formula & space group & system & theory & result \\
\hline
Sn₃As₂S₆ & P-3, #147 & - & r2SCAN meta-GGA & ΔEf -0.28 eV per atom \\
InZn₂Hf₃ & P4/mmm, #123 & - & LAK & atomic volume 19.8 Å3/atom \\
TaBiSr₂O₆ & Fm-3m, #225 & - & DFT (PBEsol) & frequency of the lowest Γ-point optical mode (negative values denote imaginary frequencies) -207.8 1/cm \\
Cd₃MgSeTe₃ & P3m1, #156 & - & TASK & electron effective mass 0.20 mₑ \\
Au₂YAs₂ & P-3m1, #164 & - & OFR2 & ΔEf -0.59 eV per atom \\
CdAg₂I₄ & P-42m, #111 & - & PET-OMat-S (machine-learned potential) & ΔEf -0.54 eV per atom \\
Rb2AgRhH6 & P-3m1 & - & DFT (PBEsol) & electron effective mass 0.74 mₑ \\
Ru₂Mo₃Cr & R-3m, #166 & (11-20) plane strained biaxially by +1.2% & r2SCAN meta-GGA & DOS within ~0.2 eV of EF 0.640 states/eV per atom; E(ε) − E(0) 5.929 meV per atom; average of the two in-plane principal stresses (tension taken as positive) 5.298 GPa \\
Ba4PoTe3 & Pm-3m & - & r2SCAN meta-GGA & cell parameter a 7.098 angstrom; density 5.298 g cm⁻³; average nearest-neighbor distance 3.549 angstrom; shortest Ba–neighbor distance in the first coordination shell 3.549 angstrom; maximum first-shell bond length around barium 3.549 angstrom \\
PbGeO₄ & I4₁md, #109 & cell parameters taken from SnGeO₄ & r2SCAN meta-GGA & average nearest-neighbor distance 1.871 angstrom; average Pb-site bond length (6 nearest neighbors) 2.079 angstrom \\
ZnV₃ & Cmmm, #65 & - & SevenNet-l3i5 (machine-learned potential) & GH 45.70 GPa; Hill-averaged Young's modulus 121.8 GPa; Poisson's ratio (Hill) 0.333; polycrystalline longitudinal sound velocity 5.229 km s⁻¹; transverse acoustic velocity vT in polycrystalline form 2.619 km s⁻¹; Debye temperature (elastic) 366.5 K \\
CdSiF₆ & R-3, #148 & - & r2SCAN meta-GGA & density 4.285 g cm⁻³; average nearest-neighbor distance 1.761 angstrom; cell parameter a 5.008 angstrom; cell parameter along the c axis 13.62 angstrom; average Cd-site bond length (6 nearest neighbors) 2.234 angstrom \\